First-principles data

PBE0 gives a pair made of an indium-for-hafnium substitution and a titanium-for-hafnium substitution in monoclinic hafnium(IV) oxide a binding energy of the complex (In_Hf^{0} + Ti_Hf^{0} → (In_Hf–Ti_Hf)^{0}, energy cost of separating the pair) of 0.20 eV, a binding energy of the complex (In_Hf^{1-} + Ti_Hf^{0} → (In_Hf–Ti_Hf)^{1-}, energy cost of separating the pair) of 0.17 eV, a binding energy of the complex (In_Hf^{1-} + Ti_Hf^{1-} → (In_Hf–Ti_Hf)^{2-}, energy cost of separating the pair) of -0.15 eV and a binding energy of the complex (In_Hf^{1-} + Ti_Hf^{2-} → (In_Hf–Ti_Hf)^{3-}, energy cost of separating the pair) of -0.33 eV.
HSE06 hybrid DFT gives a pair made of a germanium-for-aluminum substitution and an yttrium-for-aluminum substitution in w-aluminium nitride a binding energy of the complex (Ge_Al^{1+} + Y_Al^{0} → (Ge_Al–Y_Al)^{1+}, energy cost of separating the pair) of 0.02 eV.